Calculated properties

## SiO2: α-quartz with 2 C and 1 N added, and 2 O removed, in charge state +1, structure 0e5d00
PBEsol results
net change in energy since the start: -1.07 eV

## Si: silicon with 3 B and 1 Ga added, and 3 Si removed, in charge state −1, structure 927dc1
r²SCAN results
net change in energy since the start: 0.02 eV

## HfO2: monoclinic HfO2 with 3 C, 1 F and 1 H added, and 3 O removed, in charge state +2, structure 0e5548
r²SCAN results
net change in energy since the start: -6.06 eV

## BN: monolayer hexagonal BN with 2 B removed, structure 94dbba
PBEsol results
net change in energy since the start: -1.85 eV

## GaN: GaN with 3 Be and 2 H added, and 3 Ga removed, in charge state −1, structure 667df3
r²SCAN results
net change in energy since the start: -0.44 eV

## MgO: MgO with 1 B, 1 C and 1 H added, and 1 O removed, in charge state +2, structure ee559f
PBEsol results
net change in energy since the start: -2.12 eV

## ZrO2: monoclinic ZrO2 with 2 N and 3 H added, in charge state +1, structure 16141f
r²SCAN results
net change in energy since the start: -1.94 eV

## SiC: 4H-SiC with 1 O added, and 2 C and 1 Si removed, in charge state +2, structure 9eb06c
PBEsol results
net change in energy since the start: -3.05 eV

## InP(110) surface structure no. 690907 (atoms added: 2 O and 4 H, atoms removed: 1 P)
PBEsol results
net change in energy since the start: -2.52 eV

## Al2O3: α-Al2O3 with 2 N added and 1 O removed, in charge state −2, structure 3e5bd8
PBEsol results
net change in energy since the start: -0.05 eV

## TiN: the TiN(001) surface with 2 Cl and 1 H added, and 1 Ti removed, structure bf5c81
PBEsol results
net change in energy since the start: -1.61 eV

## CdTe: CdTe with 1 In and 1 P added, and 1 Cd and 2 Te removed, in charge state −2, structure bced7d
PBEsol results
net change in energy since the start: 0.12 eV